- beta-silicon carbide, phosphorus interstitial: r²SCAN P–C nearest-neighbour bond length for charge +2 1.75 angstrom, P–C nearest-neighbour bond length for charge 0 1.74 angstrom